According to PBE0-D3(BJ), the gas-phase reaction GaMe3 + H2S → GaMe2(SH) + CH4 (remark: not checked against measurements; the barrier from the reactants' complex may be much higher) has a single-step enthalpy barrier at 298 K from separated reactants of 30.0 kJ mol⁻¹ and an entropy of activation at 298 K and 1 bar (elementary step, from separated reactants) of -150 J/(mol K).